{"formula": "La-Sc-Pd compound LaSc4Pd5", "sg": "P4/mmm", "xc": "DFT-r2SCAN", "shortest Sc–Pd distance [angstrom]": 2.77, "shortest La–Pd distance [angstrom]": 3.24}
{"formula": "MnAl", "sg": "Pnma", "xc": "DFT-r2SCAN", "mean Bader basin volume V_Bader of Mn [Å³]": 15.8, "mean Bader basin volume V_Bader of Al [Å³]": 12.2}
{"formula": "Ir4Cu2B3 (iridium copper boride)", "sg": "Amm2", "xc": "DFT-r2SCAN", "Ir 5d projected DOS at the Fermi level (states/eV per Ir atom)": 0.40, "Cu 3d projected DOS at the Fermi level (states/eV per Cu atom)": 0.13, "B 2p projected DOS at the Fermi level (states/eV per B atom)": 0.099}
{"formula": "Mg3Rh3Zn2B (magnesium rhodium zinc boride)", "sg": "P-62m", "xc": "DFT-r2SCAN", "elastic modulus c11 [GPa]": 218, "elastic modulus c12 [GPa]": 110, "elastic modulus c13 [GPa]": 71.2, "elastic modulus c33 [GPa]": 245, "elastic modulus c44 [GPa]": 72.2}
{"formula": "Eu2Pt3Si5 (europium platinum silicide)", "sg": "Ibam", "xc": "DFT-r2SCAN", "occupation n_5d per Eu atom": 2.1, "barycentre of the filled part of the Eu 5d band referenced to the Fermi energy [eV]": -3.64, "occupation n_4f per Eu atom": 6.7, "barycentre of the filled part of the Eu 4f band referenced to the Fermi energy [eV]": -0.39, "occupation n_5d per Pt atom": 8.9, "barycentre of the filled part of the Pt 5d band referenced to the Fermi energy [eV]": -4.51}
{"formula": "Sr-Au-Zn-Sn compound Sr2AuZnSn2", "sg": "P-6m2", "xc": "DFT-r2SCAN", "L*": 77, "CIELAB red-green coordinate a*": -10, "b* coordinate in CIELAB colour space": 10, "C*": 14}
{"formula": "AcAu2Br8 (actinium gold bromide)", "sg": "I422", "xc": "r2SCAN+rVV10", "formation energy [eV atom⁻¹]": -0.91}
{"formula": "Sc4Zn3Ga", "sg": "R-3m", "xc": "DFT-r2SCAN", "mean Bader basin volume V_Bader of Sc [Å³]": 12.3, "mean Bader basin volume V_Bader of Zn [Å³]": 23.9, "mean Bader basin volume V_Bader of Ga [Å³]": 27.2}
{"formula": "Lu1 Na1 O8 S2", "sg": "P21/m", "xc": "r2SCAN shifted to the HSE06 gap", "RI at 589 nm (along b)": 1.63, "index of refraction at 589 nm along a principal axis tilted 32° from a": 1.63, "n at 589 nm along the indicatrix axis 39° from the crystallographic c axis": 1.68}
{"formula": "RbLa2CuS4 (rubidium lanthanum copper sulfide)", "sg": "Cmcm", "xc": "r2SCAN+rVV10 shifted to the HSE06 gap", "refractive index at 589 nm for light polarized along a": 2.50, "RI at 589 nm (along b)": 2.44, "refractive index nc at 589 nm": 2.61}
{"formula": "At2 Br1 Cs3", "sg": "P-3m1", "xc": "r2SCAN+rVV10", "electron effective mass [m_e]": 0.33}
{"formula": "Mg5NpN5 (magnesium neptunium nitride)", "sg": "C2/m", "xc": "DFT-r2SCAN", "electron density-of-states effective mass [m_e]": 11, "conduction-band effective DOS at 300 K [per cm³]": 8.7e+20, "CB1–CB2 separation within the CBM spin channel [eV]": 0.00, "hole eff. mass [m_e]": 1.5, "hole DOS effective mass [m_e]": 2.4, "valence band effective density of states Nv at 300 K [per cm³]": 9.2e+19}
{"formula": "Ca-La-Zn compound Ca2LaZn6", "sg": "P6/mmm", "xc": "DFT-r2SCAN", "occupation n_5d per La atom": 2.9, "barycentre of the filled part of the La 5d band referenced to the Fermi energy [eV]": -1.90, "occupation n_4f per La atom": 0.2, "barycentre of the filled part of the La 4f band referenced to the Fermi energy [eV]": -1.11, "occupation n_3d per Zn atom": 10, "barycentre of the filled part of the Zn 3d band referenced to the Fermi energy [eV]": -7.34}
{"formula": "MnTa2S6", "sg": "C2/m", "xc": "r2SCAN+rVV10", "elastic modulus c46 [GPa]": 0.3}
{"formula": "LiGd2RhO6", "sg": "P21/c", "xc": "DFT-r2SCAN", "electric field gradient Vzz at Li [×10²¹ V/m²]": -0.12, "quadrupole asymmetry parameter for lithium": 0.91, "unsigned quadrupole coupling constant (QCC) of Li [MHz]": 0.112, "highest zero-field quadrupole resonance frequency of the Li nuclei [MHz]": 0.063, "electric field gradient Vzz at Gd [×10²¹ V/m²]": -13.1, "quadrupole asymmetry parameter for gadolinium": 0.40}
{"formula": "Ag-Ga-Sn compound AgGaSn", "sg": "Imm2", "xc": "DFT-r2SCAN", "density of states at the Fermi energy including spin-orbit interaction [per eV per atom]": 0.27}